Simulation summary

With r²SCAN, we obtain for SiO₂/HfO₂ (amorphous, dipole layer: P oxide) (remark: a learned potential made the glass) a relative energy per cation (crystalline oxide = 0) of -0.727 eV.